- Zr8Co2N in C2/m, -1.2% uniaxial strain along [010]: r2SCAN total energy per atom referenced to zero strain 1.368 meV per atom, uniaxial stress (tension positive) -1.952 GPa